We ran r²SCAN on hexagonal Pd2CoLa3Mg3 in No. 189 and found that its ρ is 6.017 g/cm3, its average distance from each atom to its closest neighbor is 2.911 Å, its unit-cell parameter a is 7.615 Å, its unit cell dimension c is 4.185 Å and its average distance from the Co site to its 9 nearest neighbors is 2.848 Å.